Ag1 Mg6 Sc3 [P2$_1$/m]
functional: r2SCAN
electrons per atom (filled shells, Sc 3d): 2.1
band centre from the Fermi level (filled shells, Sc 3d): -0.96 eV
electrons per atom (filled shells, Ag 4d): 9.9
band centre from the Fermi level (filled shells, Ag 4d): -5.24 eV

Cs2 O12 Re1 U3 [R$\bar{3}$m]
functional: r2SCAN+U
hole mass (in the ab plane): 29 m_e